crystal & symmetry & case & functional & remark & result \\
\hline
TaN(10-11) (P-62m)/BN(100) (F-43m) junction, fit 2 & - & - & r2SCAN+rVV10 & this method failed a lab check: work of separation & work of separation 4.47 J/m² \\
MgO(100) (Fm-3m)/CaCd2Sb2(10-11) (P-3m1) junction & - & - & r2SCAN+rVV10 & - & work of separation 0.444 J/m²; shortest interatomic distance across the interface 2.36 Å; interface dipole barrier -0.886 eV \\
I4/mmm Bi2O2Se(101) on R-3 SbI3(0001) & - & - & r2SCAN+rVV10 & - & work of separation 0.242 J/m²; shortest interatomic distance across the interface 3.39 Å; interface dipole barrier 0.00498 eV \\
LiF(100) (Fm-3m)/SrBi2Ta2O9(100) (Cmc2_1) junction & - & - & r2SCAN+rVV10 & - & shortest interatomic distance across the interface 1.97 Å; interface dipole barrier -1.11 eV \\
InTaO4(010) (wolframite type) covered by Ir(001) & - & - & r2SCAN+rVV10 with HSE06 band edges & - & n-type Schottky barrier height 2.00 eV \\
Fm-3m Ag(100) on P63mc AlN(10-10) & - & - & r2SCAN+rVV10 & - & shortest interatomic distance across the interface 2.26 Å; interface dipole barrier -0.0707 eV \\
Na4AlSi7ON11 & P1 & - & DFT-r2SCAN & - & D_calc 3.14 g/cm^3; cohesive energy Ec 5.37 eV per atom \\
B4C (tetraboron carbide) & Cm & partner: Ag(001) & r2SCAN+rVV10 & - & interfacial adhesion work W_adh with Ag(001) at the r²SCAN+rVV10 level 1.82 J/m²; ratio of work of adhesion to work of cohesion for the interface with Ag(001) (DFT, r2SCAN+rVV10) 0.71; r2SCAN+rVV10 interfacial energy with Ag(001) 3.49 J/m² \\